bare α-Al2O3(0001), surface O atom (bonded to 3 Al, and to Zr of the adsorbate; 0.1 Å below the adsorbate-free surface's top heavy atom; one of 3 alike) beside intact adsorbed Zr(NMe2)4, coverage 0.73 per nm² by r2SCAN+rVV10 → distance from O to its nearest bonded Al neighbour 1.78 angstrom, length of the longest oxygen–aluminum bond 1.97 angstrom, r(O_surf–Zr_ads) 2.38 angstrom